Computed values

| Crystal | Space group | System | Theory | Remark | Result |
|---|---|---|---|---|---|
| Cu3SbSe4 | I-42m | - | optB88-vdW | - | density of states N(E) averaged over approximately E_F ± 0.4 eV 0.385 states/eV per atom |
| AlBN2(11-20) | R3m | 5.7 Å film | vdW-DF-cx | - | IP 5.4 eV |
| TaRh2Al(100) | I4/mmm | 4.0 Å film | HSE06 | - | density of states N(E) averaged over approximately E_F ± 0.2 eV 0.665 states/eV per atom |
| CuBSe2(010) | Pna21 | 11.0 Å film | N12-SX | - | calculated band-gap energy 2.5 eV |
| RbCa2Cl5 | Immm | - | PBEsol | doubtful | harmonic mean of the directional hole effective masses 2.181 m_0 |
| Sc2CS | P63/mmc | (11-20) surface, 8.5 Å film | r2SCAN | - | mean nearest-neighbour (NN) spacing 2.287 Å; distance between the top and bottom atomic planes of the slab 7.610 Å; shortest nearest-neighbor distance 2.146 Å |
| CoPt4Pd | P4/mmm | - | PET-OMat-S (machine-learned potential) | - | second-order elastic constant C44 74.08 GPa; ν_H 0.351; polycrystalline longitudinal sound velocity 4.075 km/s; v_t (polycrystal) 1.950 km/s; Debye temperature (elastic) 265.9 K |
| Cu2MoSe4 | I-42m | nanosheet, 2 layers | r2SCAN+rVV10 | - | electron affinity 4.4 eV |
| BaMn2As2O | P4/mmm | neutral Mn monovacancy (V_Mn), 24-atom cell, from the pure elements | r2SCAN | doubtful: it includes the strain energy of another functional's geometry | defect formation enthalpy ΔH_f 1.2 eV |
| Mn2CuAs2O8 | P-1 | neutral O monovacancy (V_O) (site 2 of 4), 26-atom cell, from the pure elements | vdW-DF2 | doubtful: it includes the strain energy of another functional's geometry | defect formation enthalpy ΔH_f 1.7 eV |
| V6MoAl | Pm-3 | In substituting for Al, 1 in 4 | HSE06 | - | density of states N(E) averaged over approximately E_F ± 0.4 eV 0.695 states/eV per atom |
| WTi2Si2C5 | R3m | - | PET-OMat-S (machine-learned potential) | - | second-order elastic constant C44 30.85 GPa; ν_H 0.346 |
| In7P6As | C2 | neutral H interstitial defect (H_i), 28-atom cell | HSE06 | - | calculated widest band gap in the vicinity of the Fermi level 1.158 eV; calculated occupied-unoccupied gap 0.000 eV |
| HgP2 | P43212 | Te-for-P substitution (Te_P) (next to 2 P), 1 in 32 | HSE06 | - | ΔE_sub 1.5 eV |
| TaV2Si6 | C222 | W-for-Ta substitution (W_Ta), 1 in 4 | r2SCAN | - | density of states N(E) averaged over approximately E_F ± 0.4 eV 0.385 states/eV per atom |
| Y6AuSe5 | C2/m | (010) surface, 12.1 Å film | PBEsol | - | vacuum work function 2.9 eV |